DFT results

Crystal, Symmetry, Case, experimental value, Theory, Remark, Result
monoclinic Mo2Ta2AsP3, Cm, "neutral Ta monovacancy (site 1 of 2), 24 atoms per supercell, pure elements as reference", -, PET-OMAD-S (machine-learned potential), -, formation enthalpy 2.31 eV
monoclinic SnPbCl6, C2, -, -, HSE06@PBE, -, theoretical band gap E_g 3.35 eV
2H-molybdenum disulphide, P6_3/mmc, "Bi at the S position, +3.6% biaxial strain in the (0001) plane, 1/16 doping", -, PBE+D3(BJ), -, substitution energy 2.32 eV
AlGaAs2, Cm, "(010) surface, 6.0 Å film", -, LDA, -, γ_surf 0.82 J m-2
hexagonal niobium disulphide (NbS2), P6_3/mmc, "neutral N interstitial, simulation box of 24 atoms", -, rev-vdW-DF2, doubtful, "near-Fermi-level density of states (DOS, window half-width ≈ 0.4 eV) 0.467 states/eV per atom"
monoclinic Bi2BrI5, Cm, "two-dimensional crystal, 2 ML", -, HSEsol, doubtful, VBM depth below vacuum 7.15 eV
W3O8, Cmmm, -, "W3O8 (phase not stated): formation enthalpy = -2270 kJ/mol, or -2.14 eV/atom", PBEsol, doubtful: it includes the strain energy of another functional's geometry, formation energy -2.13 eV per atom
sulvanite copper niobium selenide, -, "As at the Se position, 1/16 substitution", -, PBE, -, lattice constant a 5.733 angstrom; average of the 4 shortest interatomic distances from the doping site 2.453 angstrom; volumetric strain based on volume per atom 0.051 %
triclinic Ge2Sb4SeTe7, P1, "neutral Se on the Ge site (site 2 of 2), 28 atoms per supercell, pure elements as reference", -, rVV10, doubtful, formation enthalpy 0.85 eV
rhombohedral LiSbTe2(11-20) slab, R-3m, 4.3 Å thick, -, PBEsol, -, mean distance to the closest neighbouring atom 2.740 angstrom; film thickness t from the outermost nuclear positions 2.114 angstrom; min. internuclear distance 2.727 angstrom
rhombohedral SnSb2Te4, R-3m, "two-dimensional crystal, 1-layer", -, HSE06, -, VBM depth below vacuum 5.06 eV
orthorhombic Mo3V, Cmmm, -, -, PET-OMAD-S (machine-learned potential), -, formation energy -0.06 eV per atom
trigonal Ge3C, P3m1, -, -, PET-OMAD-S (machine-learned potential), without LO-TO splitting, highest-frequency Γ mode without LO–TO splitting 657 cm^-1
rock-salt ZnO, Fm-3m, "(001) surface, 10.7 Å film", "bulk ZnO (wurtzite, P63mc): band gap = 3.2 eV", LDA, -, theoretical min. direct gap 2.262 eV
L12 Cu3Au(111) slab, -, 8.6 Å thick, -, PBE, -, work function 4.42 eV
carbon (C), -, "substitutional F dopant in a sheet, in-plane biaxial strain ε = +3.2%, substitution fraction 1/32", -, HSE03, -, VBM depth below vacuum 5.14 eV